{"formula": "amorphous Al₂O₃ surface with an OH density of 7.2 nm⁻²", "case": "(tert-butyl)phosphine adsorbed, supercell area of 1.11 nm²", "xc": "r²SCAN+rVV10", "remark": "one patch of a glass that a learned potential made; the slab has a lower form", "adsorption-induced dipole moment per cell, positive if its positive end points away from the surface [e Å]": 0.44, "ΔE_ZPE of adsorption [eV]": 0.06, "entropy of adsorption in the harmonic approximation at 250 °C and 1 bar [J/(mol K)]": -172}